According to LDA, Nb2S5 (niobium sulfide) [#139] (at 4 GPa) has a density of states within about 0.2 eV of the Fermi level of 0.408 states/eV per atom. According to optB88-vdW, AsGaSe2Te [#160] has a density of states within about 0.2 eV of the Fermi level of 0.147 states/eV per atom.